Formula  Space group  System  Theory  Remark  Surface energy per unit area [J m⁻²]
tetragonal ScTiFe4Ge2  P4/mmm  (103) slab  r²SCAN  perhaps lowered by a distortion  1.23
orthorhombic LaMoB4  Pbam  (100) slab  r²SCAN  -  2.18
monoclinic Sr15PdSn8O32  Pm  (010) slab  r²SCAN  -  1.05
trigonal KPb4V3O12  P-3  (10-11) slab  r²SCAN  -  0.39
orthorhombic MoO3 (molybdic oxide)  Cmcm  (210) slab  r²SCAN  -  0.30
brannerite-type magnesium metavanadate  -  (001) slab  r²SCAN  -  0.52
orthorhombic WFeSi  Pnma  (210) slab  r²SCAN  -  2.05
orthorhombic KAlAs4  Pnma  (100) slab  r²SCAN  perhaps lowered by a distortion  0.58